[r2SCAN on HSE06 geometries] wurtzite gallium nitride in P6₃mc, no. 186, Li_Ga, charge 0, spin 1, about Cs symmetry, nucleus: Ga with 4 N at 1.92 to 1.96 Å, 1.96 Å from the atom with the most spin, mean of 3 alike: ⁶⁹Ga quadrupolar coupling constant CQ = 13.6 MHz, net spin within the atom's Voronoi cell = -0.006 electrons